[HSE12] TiPd2 [I4/mmm], vanadium-on-palladium substitution, 1/18 substitution: density of states within about 0.4 eV of the Fermi level = 0.343 states/eV per atom, spin polarisation near the Fermi level = 0.16 %, net spin moment of the cell = 3.178 μB, largest spin moment on one atom = 2.501 μB